Calculated properties

AM05 run on SrMn2F6 (No. 12) (remark: not the ground state) finished: maximum site-projected spin moment = 4.635 μ_B
r2SCAN run on ZnMn2SnO6 (R3), neutral Mn vacancy (site 1 of 2), 40-atom cell finished: average outward displacement of the defect's nearest neighbors = 0.236 Å, greatest distance moved by any host atom = 0.273 Å
HSEsol run on La2PdNiCu(001) (No. 11), 14.0 Å thick finished: electron work function = 3.3 eV
r2SCAN run on Co4NiCu2 (R-3m) (remark: doubtful: it includes the strain energy of another functional's geometry) finished: E_form = 0.0 eV/atom
WC run on Ta8Ag (I4/mmm), (100) surface, 9.6 Å film finished: electron work function = 3.4 eV
r2SCAN run on Y3NbO7 (No. 20), neutral Nb vacancy, cell size N_atoms = 44 finished: total spin magnetic moment of the cell = 5 μ_B, maximum site-projected spin moment = 0.944 μ_B
r2SCAN run on Hf3Co4Ge2Si2 (No. 71), neutral Ge vacancy, 33-atom cell, chemical potentials of the pure elements finished: defect formation energy = 2.9 eV
r2SCAN run on FrNa2SbS4 (No. 121), neutral Na vacancy, cell size N_atoms = 32 finished: total spin magnetic moment of the cell = 1 μ_B, maximum site-projected spin moment = 0.089 μ_B
PBEsol run on Rb4Al3InGa2 (Imm2) finished: E_form = 0.0 eV/atom
MACE-MPA-0 (machine-learned potential) run on Ba3Pt7Ga2 (No. 12) finished: E_form = -0.8 eV/atom
HISS run on Tl2MnSnCl6(11-20) (No. 148), 11.1 Å thick (remark: not the ground state) finished: E_vac − E_VBM = 6.7 eV
r2SCAN run on ScNi2Sb(110) (No. 225), 6.5 Å thick (remark: doubtful: it includes the strain energy of another functional's geometry) finished: surface energy γ = 1.2 J m-2
WC run on KSe (P-62m), Ca substituting for K (site 1 of 2), 1 in 18 finished: calculated HOMO-LUMO energy gap ΔEHL = 0.000 eV
r2SCAN+rVV10 run on WMoS2Te2 (Pm), sheet, 1 layer (remark: doubtful: it includes the strain energy of another functional's geometry) finished: E_form = -0.5 eV/atom
HSE06 run on Au2AgZn (R-3m), (11-20) surface, 8.6 Å film finished: electron work function = 4.3 eV
LAK run on Rb2PdI6 (No. 87) finished: CBM effective mass = 0.42 m_0
PBEsol run on UAl4 (Imma), (100) surface, 4.3 Å film (remark: not the ground state) finished: electron work function = 3.8 eV
r2SCAN+SOC run on CaScCuS2Te (Cmcm), neutral Sc vacancy, 36-atom cell, from the pure elements (remark: doubtful: it includes the strain energy of another functional's geometry) finished: defect formation energy = 5.4 eV
LDA run on Nb3Te5Se (No. 8) finished: N(E) within ~0.4 eV of EF = 0.773 states/eV per atom, enthalpy of mixing ΔH_mix from the R3m end members NbSe2 and NbTe2 = 6.801 meV/atom
r2SCAN run on Ag3NO3Se (No. 161), Mn at the Ag position, 1 out of 12 finished: a-axis length = 8.529 Å, c-axis length = 11.33 Å, ⟨dNN⟩ (dopant site, 2-fold coordination) = 2.051 Å, change in cell volume per atom = -1.280 %
HSE06 run on NaH3ZnO3(100) (No. 106), 10.7 Å thick finished: surface energy γ = 0.5 J m-2
GFN1-xTB (tight binding) run on ordered Ge0.6Si0.4 (No. 15), neutral Ge-on-Si antisite (next to 4 Ge), cell size N_atoms = 50 finished: calculated HOMO-LUMO energy gap ΔEHL = 0.130 eV
PBEsol run on Nb2TiSiC4 (P3m1), neutral Nb vacancy (site 1 of 2), 32-atom cell, from the pure elements finished: defect formation energy = 4.2 eV
vdW-DF-C09 run on Ag5AuIn4Sb4 (P-1) (remark: doubtful: it includes the strain energy of another functional's geometry) finished: enthalpy of mixing ΔH_mix from the C2/m end members Au3In2Sb2 and Ag3In2Sb2 = -3.654 meV/atom